{"formula": "Al3BN4", "case": "two-dimensional (2D) nanosheet", "xc": "SevenNet-0 (machine-learned potential)", "remark": "doubtful: the cell and its end members may not have kept one structure", "mixing enthalpy ΔH_mix with respect to BN and AlN in the same 2D structure [meV per atom]": 179.0}
{"formula": "AlB3N4", "case": "two-dimensional (2D) nanosheet", "xc": "PET-OMat-S (machine-learned potential)", "remark": "doubtful: the cell and its end members may not have kept one structure", "mixing enthalpy ΔH_mix with respect to BN and AlN in the same 2D structure [meV per atom]": 245.7}